Simulation summary

[SCAN] trigonal InGaPSb [P3m1, no. 156]: formation enthalpy = -0.2 eV per atom
[vdW-DF2] orthorhombic antiperovskite Ca3SiO [Pnma, no. 62]: formation enthalpy = -1.7 eV per atom
[DFT (LDA)] orthorhombic CsRb3P2Cl10 [Pmm2, no. 25]: formation enthalpy = -1.5 eV per atom
[MACE-MPA-0 (machine-learned potential)] orthorhombic SO2 [Aea2, no. 41] (remark: doubtful: it includes the strain energy of another functional's geometry): formation enthalpy = -1.2 eV per atom
[vdW-DF-C09] rhombohedral LaAg4Al3 [R-3m, no. 166] (remark: doubtful: it includes the strain energy of another functional's geometry): formation enthalpy = -0.2 eV per atom
[rVV10] orthorhombic AgCuNiSn [Pmmm, no. 47]: formation enthalpy = 0.1 eV per atom
[DFT (r2SCAN)] monoclinic SnSeS [P2/m, no. 10]: formation enthalpy = -0.2 eV per atom
[r2SCAN+D3(BJ)] trigonal HfSn3S8 [P3m1, no. 156]: formation enthalpy = -0.9 eV per atom
[DFT-PBEsol] tetragonal LiCuIn2Se4 [I-42m, no. 121]: formation enthalpy = -0.6 eV per atom
[AM05] tetragonal UIr2Si2 [P4/nmm, no. 129] (remark: not the ground state; doubtful: it includes the strain energy of another functional's geometry): formation enthalpy = -0.8 eV per atom
[DFT (r2SCAN)] trigonal Sr3HgSb2O9 [P-3m1, no. 164]: formation enthalpy = -2.1 eV per atom
[hybrid DFT (HSE06)] MnGeSe4 [C2/m] (remark: doubtful: it includes the strain energy of another functional's geometry): formation enthalpy = -0.3 eV per atom
[PBEsol+D3] K4AuI2Cl [P-1] (remark: doubtful: it includes the strain energy of another functional's geometry): formation enthalpy = -1.5 eV per atom
[DFT (r2SCAN)] orthorhombic Pd2CuSn [Pmmn, no. 59]: formation enthalpy = -0.4 eV per atom
[PET-OMAD-S (machine-learned potential)] trigonal Cd2Pb3SnS6 [P3m1, no. 156]: formation enthalpy = -0.5 eV per atom
[AM05] orthorhombic Cs2Na2HfSe4 [C222, no. 21]: formation enthalpy = -1.3 eV per atom
[DFT-PBEsol] tetragonal WPdNi2Ge2 [P4mm, no. 99]: formation enthalpy = -0.2 eV per atom
[r2SCAN+D3(BJ)] orthorhombic InAu2Sb3 [Imm2, no. 44] (remark: doubtful: it includes the strain energy of another functional's geometry): formation enthalpy = 0.0 eV per atom
[SevenNet-l3i5 (machine-learned potential)] tetragonal Sr2CdO3 [I4/mmm, no. 139]: formation enthalpy = -2.2 eV per atom
[r2SCAN+D3(BJ)] PdV2S6 [C2/m]: formation enthalpy = -0.8 eV per atom
[SevenNet-l3i5+D3(BJ) (machine-learned potential)] trigonal AuAgF6 [P-3, no. 147] (remark: doubtful: it relaxed to a cell whose proportions differ from the given one's by over 8%): formation enthalpy = -1.0 eV per atom
[SOGGA] cubic KBaSb [F-43m, no. 216]: formation enthalpy = -0.7 eV per atom
[mBEEF] Fe3Pb [P4mm] (remark: not the ground state; doubtful: it includes the strain energy of another functional's geometry): formation enthalpy = 0.3 eV per atom
[DFT (r2SCAN)] monoclinic NaSnF2Cl [P21/m, no. 11]: formation enthalpy = -2.3 eV per atom